Computed values

## La2Ir3Al5 in Ibam
DFT-r2SCAN results
formation energy: -0.88 eV/atom